DFT results

aluminum antimonate (#109) by DFT (r2SCAN) -> fully quasi-harmonic mean linear thermal expansivity at T = 300 K computed with r2SCAN 4.7 10⁻⁶/K, r²SCAN fraction of the positive part of CTE(300 K) compensated by modes with γi < 0 1 %, ratio of lattice thermal conductivity to coefficient of linear thermal expansion at 300 K (r2SCAN) 6.18 MW/m
PKU-5 (Al4B6O15) by DFT (r2SCAN) -> fully quasi-harmonic mean linear thermal expansivity at T = 300 K computed with r2SCAN 4.1 10⁻⁶/K, r²SCAN fraction of the positive part of CTE(300 K) compensated by modes with γi < 0 1 %
NbBO4 (#141) by DFT (r2SCAN) -> fully quasi-harmonic mean linear thermal expansivity at T = 300 K computed with r2SCAN 3.4 10⁻⁶/K, r²SCAN fraction of the positive part of CTE(300 K) compensated by modes with γi < 0 3 %
ordered BaHf0.5Zr0.5O3 (#225) by DFT (r2SCAN) -> fully quasi-harmonic mean linear thermal expansivity at T = 300 K computed with r2SCAN 6.2 10⁻⁶/K, r²SCAN fraction of the positive part of CTE(300 K) compensated by modes with γi < 0 8 %